Computed values

compound & space group & method & average interband contribution to Im(ε) in the 800–2500 nm range \\
\hline
Sr$_3$Sc$_2$Bi$_4$ & C2/m, monoclinic & r²SCAN+rVV10 & 5.9 \\